When the (100) face of orthorhombic AlZn$_{2}$Cu (space group Pmmn) (8.6-Å-thick slab) is calculated with HSE06, the WF is 4.5 eV.

When Sb substituting for Si (6-fold site) in Fe3Al2Si3 (space group P-1) (1 in 12) is calculated with AM05 (remark: doubtful: it includes the strain energy of another functional's geometry), the ΔE$_{sub}$ is 2.2 eV.

When monoclinic W$_{3}$S$_{5}$Te (space group Cm) is calculated with rev-vdW-DF2, the E$_{form}$ is -0.8 eV per atom.

When the (101) surface of TaAs2 (space group I4/mmm) (9.5 Å film) is calculated with r²SCAN+SOC, the WF is 4.9 eV.